r²SCAN with spin–orbit coupling + Boltzmann transport gives TiRuP (P-62m) (remark: the same calculation in r2SCAN missed its lab check; the lattice has imaginary phonons at 295 K in one or more functionals; the mean free path is too short for Boltzmann transport to be reliable) an a-axis phonon-limited resistivity at 373 K of 1280 uOhm cm, an electrical resistivity due to phonon scattering at 373 K, current along c of 305 uOhm cm and a direction-averaged phonon-limited resistivity at 373 K of 620 uOhm cm.